Simulation summary

With r2SCAN+D4, we obtain for Ra4Hg4As (space group P-3m1) a V/N of 41.6 Å^3/atom.